Computed values

When H at an interstitial site near the interface of nitrided SiO2 on 4H-SiC(11-20) (2.1 Å into the amorphous SiO2 from interface 1, bonded to 1 N at charge +1, bonded to 1 Si at charge -1) is calculated with HISS (remark: one site in one model; one charge is only metastable; its rebonding leaves an atom further out short of a bond; its depth differs with its charge; the same calculation in HSE06 missed its lab check), the E(+1/0) − E_V in terms of the 4H-SiC valence band edge is 3.89 eV.